AlGaP2 in R3m, rhombohedral; r²SCAN; static relative permittivity 10.5
Sr3B2S6 in C2/c; r²SCAN; static relative permittivity 9.0
CaMg2F6 in C2/m; r²SCAN; static relative permittivity 6.0
Pb2Pd(SeO3)2Cl2 in P21/c; r²SCAN; static relative permittivity 14.1
AgYSrTeSe2 in Cmcm, orthorhombic; r2SCAN and r2SCAN+rVV10; static relative permittivity 15.7
SrAgTeF in P4/nmm; r²SCAN; static relative permittivity 13.4
Rb4PbBr6 in R-3c; r2SCAN and r2SCAN+rVV10; static relative permittivity 7.2
BaFe2P4O14 in P-1, triclinic; r2SCAN+U and HSE06; static relative permittivity 8.4
Nb4CaO11 in P6322, hexagonal; r²SCAN; static relative permittivity 160.0
lanthanum dititanate in C2/m, monoclinic; r²SCAN; static relative permittivity 12.4 [measured: La2Ti2O7 ((110) layered perovskite, P21): static permittivity = 47 (at microwave frequency)]
CuAg2P4O12 in C2/c, monoclinic; r2SCAN and HSE06; static relative permittivity 7.8
orpiment (arsenic trisulfide); r2SCAN and r2SCAN+rVV10; static relative permittivity 9.4 [measured: static permittivity = 9.7]